Relaxed structures from a DFT study of Cr at the coincidence interface of Cu(111) with N-terminated TiN(111)

They can include metastable forms and reference structures, such as a clean host or a free molecule. Learned potentials proposed many of the starting structures, and made any amorphous part.

A slab (CrCu83N36Ti27, net moment 4.2 μB), relaxed in r2SCAN with the first 30 atoms held:
147
Lattice="7.5849 4.3791 0 -7.5849 4.3791 0 0 0 34.14" pbc="T T F"
Ti -0.851 1.46 12.562
Ti -3.37 2.925 12.562
Ti 1.687 2.925 12.562
Ti -5.908 4.39 12.562
Ti -0.851 4.39 12.562
Ti 4.206 4.39 12.562
Ti -3.38 5.839 12.562
Ti 1.677 5.839 12.562
Ti -0.842 7.304 12.562
N -5.062 2.925 13.506
N -0.005 2.925 13.506
N 5.052 2.925 13.506
N -0.005 0.006 13.638
N -2.534 1.465 13.649
N 2.523 1.465 13.649
N -2.534 4.385 13.638
N 2.523 4.385 13.638
N -0.005 5.844 13.649
Cu -1.256 0.756 15.253
Cu -2.558 2.927 15.253
Cu 2.499 2.927 15.253
Cu -6.316 5.093 15.253
Cu -3.784 5.134 15.253
Cu -1.259 5.093 15.253
Cu 1.273 5.135 15.253
Cu 3.798 5.093 15.253
Cu -0.029 7.306 15.253
Cu -5.062 2.925 15.401
Cu -0.005 2.925 15.401
Cu 5.052 2.925 15.401
N -0.005 0.006 6.501
N -2.534 1.466 6.501
N 2.523 1.466 6.501
N -5.062 2.925 6.501
N -0.005 2.925 6.501
N 5.051 2.925 6.501
N -2.534 4.385 6.501
N 2.523 4.385 6.501
N -0.005 5.845 6.501
Ti 0.837 1.466 7.309
Ti -1.691 2.925 7.309
Ti 3.366 2.925 7.309
Ti -4.219 4.385 7.309
Ti 0.837 4.385 7.309
Ti 5.894 4.385 7.309
Ti -1.691 5.845 7.309
Ti 3.365 5.845 7.309
Ti 0.838 7.305 7.309
N -0.848 1.465 8.846
N -3.375 2.925 8.846
N 1.681 2.925 8.846
N -5.905 4.385 8.846
N -0.848 4.385 8.846
N 4.208 4.385 8.846
N -3.377 5.844 8.846
N 1.68 5.844 8.846
N -0.847 7.304 8.846
Ti -0.005 0.005 9.991
Ti -2.533 1.464 9.992
Ti 2.524 1.464 9.992
Ti -5.061 2.924 9.993
Ti -0.005 2.924 9.993
Ti 5.052 2.924 9.993
Ti -2.533 4.384 9.991
Ti 2.524 4.384 9.991
Ti -0.005 5.844 9.992
N 0.838 1.465 11.236
N -1.69 2.924 11.236
N 3.366 2.925 11.236
N -4.219 4.384 11.236
N 0.838 4.384 11.236
N 5.894 4.384 11.236
N -1.69 5.844 11.236
N 3.366 5.844 11.236
N 0.838 7.303 11.236
Cu -0.006 0.005 17.308
Cu -2.534 4.384 17.308
Cu 2.523 4.384 17.307
Cu -1.281 2.196 17.353
Cu 1.264 2.183 17.353
Cu 3.774 2.196 17.352
Cu -5.054 4.395 17.354
Cu 0.001 4.395 17.353
Cu 5.059 4.395 17.354
Cu -1.264 6.563 17.354
Cu 1.246 6.573 17.353
Cu 3.793 6.563 17.354
Cu -2.532 1.466 19.422
Cu -0.007 1.459 19.408
Cu 2.522 1.464 19.422
Cu -3.794 3.655 19.411
Cu -1.274 3.657 19.408
Cu 1.263 3.655 19.405
Cu 3.783 3.657 19.407
Cu 6.319 3.655 19.411
Cu -2.539 5.84 19.406
Cu -0.007 5.843 19.422
Cu 2.521 5.838 19.407
Cu 1.254 8.032 19.406
Cu -1.264 0.737 21.483
Cu 1.259 0.727 21.473
Cu -5.06 2.921 21.474
Cu -2.529 2.928 21.483
Cu -0.003 2.925 21.468
Cu 2.524 2.926 21.476
Cu 5.049 2.927 21.474
Cu -3.799 5.116 21.483
Cu -1.276 5.118 21.473
Cu 1.261 5.114 21.476
Cu 3.794 5.117 21.473
Cu -0.004 7.301 21.483
Cu -3.791 2.197 23.544
Cu 1.258 2.18 23.53
Cu -5.063 4.376 23.543
Cu -2.539 4.389 23.545
Cu -0.017 4.39 23.53
Cu 2.537 4.391 23.531
Cu 5.058 4.388 23.544
Cu -1.277 6.576 23.543
Cu -0.003 8.755 23.545
Cu -1.26 2.199 23.553
Cu 3.78 2.2 23.552
Cu 1.26 6.565 23.552
Cu -0.023 1.439 25.617
Cu -2.534 1.464 25.61
Cu -6.324 3.657 25.611
Cu -3.796 3.655 25.608
Cu -1.3 3.651 25.617
Cu 3.821 3.652 25.617
Cu 6.317 3.655 25.608
Cu -5.041 5.819 25.615
Cu -2.53 5.843 25.611
Cu -0.016 5.875 25.615
Cu 2.539 5.874 25.616
Cr 1.26 3.655 25.666
Cu 1.259 0.746 27.651
Cu -5.063 2.939 27.66
Cu -2.546 2.915 27.661
Cu -0.027 2.912 27.728
Cu 2.545 2.911 27.726
Cu -3.784 5.108 27.66
Cu -1.26 5.108 27.651
Cu 1.258 5.139 27.726
Cu 3.778 5.108 27.653
Cu 6.301 5.108 27.661
Cu -2.521 7.295 27.66
Cu -0.003 7.318 27.66

A slab (CrCu83N36Ti27, net moment 2.6 μB), relaxed in r2SCAN with the first 30 atoms held:
147
Lattice="7.5849 4.3791 0 -7.5849 4.3791 0 0 0 34.14" pbc="T T F"
Ti -0.851 1.46 12.562
Ti -3.37 2.925 12.562
Ti 1.687 2.925 12.562
Ti -5.908 4.39 12.562
Ti -0.851 4.39 12.562
Ti 4.206 4.39 12.562
Ti -3.38 5.839 12.562
Ti 1.677 5.839 12.562
Ti -0.842 7.304 12.562
N -5.062 2.925 13.506
N -0.005 2.925 13.506
N 5.052 2.925 13.506
N -0.005 0.006 13.638
N -2.534 1.465 13.649
N 2.523 1.465 13.649
N -2.534 4.385 13.638
N 2.523 4.385 13.638
N -0.005 5.844 13.649
Cu -1.256 0.756 15.253
Cu -2.558 2.927 15.253
Cu 2.499 2.927 15.253
Cu -6.316 5.093 15.253
Cu -3.784 5.134 15.253
Cu -1.259 5.093 15.253
Cu 1.273 5.135 15.253
Cu 3.798 5.093 15.253
Cu -0.029 7.306 15.253
Cu -5.062 2.925 15.401
Cu -0.005 2.925 15.401
Cu 5.052 2.925 15.401
Cr 1.681 2.925 5.469
N 2.473 1.552 6.41
N 0.096 2.925 6.41
N 2.473 4.298 6.409
N 0.008 0.027 6.526
N -2.536 1.47 6.466
N -5.056 2.925 6.467
N 5.026 2.925 6.527
N -2.536 4.38 6.466
N 0.008 5.823 6.526
Ti -1.689 2.925 7.292
Ti -4.219 4.386 7.293
Ti 5.893 4.388 7.332
Ti -1.692 5.841 7.332
Ti 3.366 5.843 7.293
Ti 0.843 7.304 7.332
Ti 0.797 1.395 7.519
Ti 3.448 2.925 7.52
Ti 0.797 4.455 7.519
N -0.853 1.477 8.795
N -3.375 2.925 8.751
N -5.892 4.388 8.796
N -0.853 4.374 8.795
N 4.201 4.396 8.795
N -3.384 5.833 8.795
N 1.692 5.841 8.796
N -0.847 7.305 8.826
N 1.682 2.925 8.859
Ti 2.521 1.469 10.039
Ti 0.001 2.925 10.038
Ti 5.065 2.925 10.018
Ti -2.528 4.395 9.979
Ti 2.521 4.38 10.038
Ti 7.574 4.372 10.018
Ti 5.058 5.834 9.978
Ti -0.011 5.856 10.019
Ti 2.512 7.304 9.981
N 0.836 1.462 11.245
N -1.696 2.924 11.227
N 3.37 2.924 11.245
N -4.215 4.378 11.227
N 0.836 4.388 11.245
N 5.891 4.389 11.243
N -1.693 5.839 11.243
N 3.37 5.85 11.227
N 0.844 7.303 11.243
Cu -0.006 0.005 17.307
Cu -2.533 4.384 17.306
Cu 2.522 4.384 17.307
Cu -1.283 2.194 17.352
Cu 1.264 2.184 17.354
Cu 3.775 2.195 17.354
Cu -5.055 4.395 17.353
Cu 0.002 4.395 17.353
Cu 5.058 4.395 17.354
Cu -1.264 6.562 17.353
Cu 1.246 6.575 17.352
Cu 3.792 6.563 17.353
Cu -2.536 1.465 19.422
Cu -0.008 1.46 19.407
Cu 2.522 1.465 19.425
Cu -6.33 3.658 19.406
Cu -3.793 3.657 19.407
Cu -1.272 3.656 19.406
Cu 1.264 3.655 19.41
Cu 3.783 3.657 19.41
Cu 6.319 3.654 19.406
Cu -2.535 5.839 19.408
Cu -0.004 5.844 19.422
Cu 2.521 5.839 19.408
Cu -1.27 0.733 21.475
Cu 1.258 0.737 21.48
Cu -5.06 2.928 21.466
Cu -2.532 2.926 21.476
Cu -0.003 2.923 21.472
Cu 2.525 2.926 21.486
Cu 5.052 2.924 21.471
Cu -3.794 5.116 21.481
Cu -1.266 5.112 21.475
Cu 1.263 5.114 21.481
Cu 3.786 5.114 21.481
Cu -0.004 7.306 21.476
Cu -0.007 0.007 23.538
Cu -3.799 2.199 23.537
Cu -1.267 2.192 23.536
Cu -5.06 4.393 23.54
Cu -2.528 4.386 23.538
Cu 0.005 4.38 23.541
Cu 5.047 4.381 23.541
Cu -1.267 6.571 23.536
Cu 1.265 6.578 23.537
Cu 1.264 2.198 23.551
Cu 3.789 2.197 23.552
Cu 2.525 4.383 23.553
Cu -2.531 1.463 25.586
Cu 0.007 1.471 25.597
Cu 2.527 1.49 25.637
Cu 1.283 3.644 25.638
Cu 3.77 3.644 25.636
Cu -6.321 3.658 25.587
Cu -3.797 3.658 25.588
Cu -1.263 3.656 25.588
Cu 6.316 3.657 25.587
Cu -2.539 5.85 25.598
Cu -0.002 5.842 25.587
Cu 2.526 5.836 25.598
Cu -1.27 0.733 27.634
Cu -5.06 2.928 27.637
Cu -2.532 2.925 27.642
Cu -0.027 2.923 27.608
Cu -6.337 5.094 27.608
Cu -3.783 5.094 27.61
Cu -1.265 5.113 27.636
Cu 1.25 5.136 27.609
Cu 3.799 5.136 27.607
Cu -2.508 7.302 27.608
Cu -0.004 7.304 27.642

A slab (CrCu83N36Ti27, net moment 4.4 μB), relaxed in r2SCAN with the first 30 atoms held:
147
Lattice="7.5849 4.3791 0 -7.5849 4.3791 0 0 0 34.14" pbc="T T F"
Ti -0.851 1.46 12.562
Ti -3.37 2.925 12.562
Ti 1.687 2.925 12.562
Ti -5.908 4.39 12.562
Ti -0.851 4.39 12.562
Ti 4.206 4.39 12.562
Ti -3.38 5.839 12.562
Ti 1.677 5.839 12.562
Ti -0.842 7.304 12.562
N -5.062 2.925 13.506
N -0.005 2.925 13.506
N 5.052 2.925 13.506
N -0.005 0.006 13.638
N -2.534 1.465 13.649
N 2.523 1.465 13.649
N -2.534 4.385 13.638
N 2.523 4.385 13.638
N -0.005 5.844 13.649
Cu -1.256 0.756 15.253
Cu -2.558 2.927 15.253
Cu 2.499 2.927 15.253
Cu -6.316 5.093 15.253
Cu -3.784 5.134 15.253
Cu -1.259 5.093 15.253
Cu 1.273 5.135 15.253
Cu 3.798 5.093 15.253
Cu -0.029 7.306 15.253
Cu -5.062 2.925 15.401
Cu -0.005 2.925 15.401
Cu 5.052 2.925 15.401
N -0.005 0.006 6.501
N -2.534 1.466 6.502
N 2.523 1.466 6.502
N -5.062 2.925 6.501
N -0.006 2.925 6.501
N 5.051 2.925 6.501
N -2.534 4.385 6.501
N 2.523 4.385 6.501
N -0.005 5.845 6.501
Ti 0.837 1.466 7.309
Ti -1.691 2.926 7.309
Ti 3.366 2.926 7.309
Ti -4.219 4.385 7.309
Ti 0.837 4.385 7.309
Ti 5.894 4.385 7.309
Ti -1.691 5.845 7.309
Ti 3.365 5.845 7.309
Ti 0.837 7.305 7.309
N -0.848 1.465 8.846
N -3.375 2.925 8.846
N 1.681 2.925 8.846
N -5.905 4.385 8.846
N -0.848 4.385 8.846
N 4.208 4.385 8.846
N -3.377 5.844 8.846
N 1.68 5.844 8.846
N -0.847 7.304 8.846
Ti -0.005 0.005 9.992
Ti -2.533 1.464 9.992
Ti 2.524 1.464 9.992
Ti -5.061 2.924 9.993
Ti -0.005 2.924 9.993
Ti 5.052 2.924 9.993
Ti -2.533 4.384 9.992
Ti 2.524 4.384 9.992
Ti -0.005 5.844 9.992
N 0.838 1.465 11.237
N -1.69 2.924 11.236
N 3.366 2.924 11.236
N -4.219 4.384 11.236
N 0.838 4.384 11.236
N 5.894 4.384 11.236
N -1.69 5.844 11.237
N 3.366 5.844 11.237
N 0.838 7.304 11.236
Cu -0.006 0.004 17.307
Cu -2.533 4.383 17.307
Cu 2.523 4.383 17.308
Cu -1.283 2.194 17.353
Cu 1.264 2.183 17.354
Cu 3.775 2.194 17.353
Cu -5.055 4.395 17.354
Cu 0.002 4.394 17.354
Cu 5.058 4.394 17.354
Cu -1.264 6.562 17.354
Cu 1.246 6.574 17.353
Cu 3.793 6.562 17.354
Cu -0.008 1.458 19.408
Cu 2.522 1.464 19.423
Cu -6.33 3.656 19.408
Cu -3.793 3.654 19.408
Cu -1.273 3.654 19.407
Cu 1.263 3.653 19.408
Cu 3.782 3.654 19.408
Cu 6.319 3.653 19.408
Cu -2.536 5.837 19.408
Cu -0.006 5.842 19.422
Cu 2.521 5.837 19.408
Cu 5.049 5.841 19.423
Cu 1.259 0.733 21.48
Cu -5.061 2.923 21.469
Cu -2.533 2.923 21.478
Cu -0.003 2.921 21.471
Cu 2.524 2.922 21.484
Cu 5.05 2.921 21.471
Cu -3.797 5.112 21.48
Cu -1.269 5.11 21.478
Cu 1.261 5.11 21.48
Cu 3.785 5.109 21.48
Cu 6.316 5.11 21.478
Cu -0.005 7.302 21.478
Cu -0.004 0.003 23.54
Cu -1.266 2.192 23.538
Cu 1.26 2.192 23.55
Cu 3.786 2.192 23.549
Cu -5.061 4.383 23.543
Cu -2.535 4.382 23.54
Cu -0.003 4.379 23.543
Cu 5.049 4.379 23.542
Cu -1.272 6.571 23.538
Cu 1.261 6.568 23.539
Cu 3.786 6.568 23.538
Cu 2.523 4.378 23.551
Cu -2.525 1.463 25.593
Cu 0.003 1.465 25.604
Cu 2.525 1.466 25.624
Cu -3.798 3.645 25.593
Cu 1.264 3.649 25.625
Cu 3.787 3.65 25.624
Cu -1.272 3.656 25.594
Cu 6.322 3.656 25.594
Cu -2.537 5.844 25.604
Cu -0.01 5.842 25.592
Cu 2.525 5.834 25.604
Cu 1.263 8.024 25.594
Cu -2.533 2.92 27.64
Cu -0.052 2.92 27.644
Cu -6.35 5.07 27.644
Cu -3.774 5.069 27.645
Cu -1.269 5.11 27.646
Cu 6.316 5.11 27.646
Cu 1.236 5.151 27.645
Cu 3.811 5.151 27.644
Cu -2.486 7.3 27.644
Cu -0.005 7.3 27.64
Cu 2.524 7.3 27.646
Cr 2.524 2.921 27.884
